Sn at the Σ5 (210)[001] symmetric tilt grain boundary in bcc Mo, substituting for Mo 0.3 Å from the boundary plane, one solute atom per 0.89 nm² / DFT-r2SCAN (remark: this method missed its lab check) / segregation energy ΔE_seg from a bulk Mo substitutional site (negative if bound): -0.37 eV